LAK on r2SCAN geometries run on amorphous InGaZnO4, In atom (bonded to 6 O at 2.14 to 2.38 Å), defect-free, quenched sample 5 (remark: such values missed their lab check, which had only other elements; a learned potential made the glass; the sign means little, as η is near 1) finished: quadrupole coupling C_Q of ¹¹⁵In = 150 MHz